oxygen on Ni(111), after 30 L of O2 at 400 K was studied in kinetic Monte Carlo on BEEF-vdW (VASP), where its atomic oxygen coverage Θ equals 0.24 ML. Within r²SCAN (VASP, on a learned potential's structure, cutoff ev: 450, grain ang: 14, mesh ang: 32, relaxed ang: 9, semicore: True), a (10-11) boundary between ruthenium grains with interstitial oxygen impurities in cavities 1 and 2 is found to have a grain boundary segregation energy per defect of -2.00 eV and a grain boundary formation energy of -4.23 J m-2. Within HSE06 + SOC, Si0.5Ge0.5 contacted by amorphous Ti0.50(Si,Ge)0.50 (wide sample 3) with Se in place of Ge at site 8 of plane 5 (neighboring atoms: 1 Ge, 3 Si) is found to have an energy change on segregation from the bulk of -0.73 eV and an electron barrier height shift of -0.714 eV. Within r²SCAN, a (11-23) grain boundary in Ru with S in hole 1 and S in hole 2 and its roomy atom taken out and its tight atom taken out is found to have an excess volume per unit grain boundary area of 1.64 Å and a specific resistance of 1.061 fΩ m².